Calculated properties

| Compound | Space group | Functional | Remark | Heat of formation [eV per atom] |
|---|---|---|---|---|
| Zr₂N₂O | C2/m, monoclinic | r2SCAN | - | -2.32 |
| HfSn₂S₆ | P3̄1m, trigonal | PET-OMAD-S+D3(BJ) (machine-learned potential) | - | -0.91 |
| Y₂PdAuAl₄ | Amm2, orthorhombic | PET-MAD-S 1.6 (machine-learned potential) | - | -0.79 |
| CdHg3S2TeSe | Amm2 | r2SCAN | - | -0.30 |
| Co3Cu4 | I4mm | r2SCAN | - | 0.09 |
| Fe4Pt3Ni7 | P4/mmm | PBEsol | - | -0.03 |
| MoRu6Al5 | Immm | PET-OMAD-S (machine-learned potential) | - | -0.59 |
| Al5In3Sb4As4 | Cm | PBEsol+D3(BJ) | doubtful: it includes the strain energy of another functional's geometry | 0.03 |
| Ca₃In₄O₉ | R32, rhombohedral | SevenNet-0+D3(BJ) (machine-learned potential) | - | -2.16 |
| MgSc₂Si₂ | P4/mbm, tetragonal | PET-OMat-S (machine-learned potential) | - | -0.66 |
| SrPd₂Bi | Pna2₁, orthorhombic | r2SCAN | - | -0.68 |
| CaNi₂Cu₄ | I4/mmm, tetragonal | r2SCAN+rVV10 | - | -0.01 |